Simulation summary

1. Rb2MoBr2F4 (I4/mmm): r2SCAN+U+rVV10 shifted to the HSE06 gap refractive index for 589 nm light polarised normal to the c axis 1.62, c-axis refractive index at 589 nm 1.81
2. Li5TcO6 (C2/m): r2SCAN shifted to the HSE06 gap refractive index at 589 nm at 48° to the c axis 2.72, refractive index for 589 nm light polarised parallel to the b-axis 2.78, principal refractive index at 589 nm (28° from a) 2.85
3. GdAuOSe (Cmme): r2SCAN shifted to the HSE06 gap a-axis refractive index at 589 nm 3.47, refractive index for 589 nm light polarised parallel to the b-axis 3.72, c-axis refractive index at 589 nm 3.03
4. Rb2SeO4 (Pnma): r2SCAN shifted to the HSE06 gap a-axis refractive index at 589 nm 1.62, refractive index for 589 nm light polarised parallel to the b-axis 1.61, c-axis refractive index at 589 nm 1.61; vs experiment: refractive index 1.5582 (orthorhombic, single crystal, at 589 nm, greatest principal value), refractive index 1.5537 (orthorhombic, single crystal, at 589 nm, middle principal value)